formula & space group & theory & remark & highest optical phonon frequency at Γ [1/cm] \\
\hline
Ga6 S1 Se5 & P3m1 & r2SCAN+D3(BJ) & without LO-TO splitting & 331 \\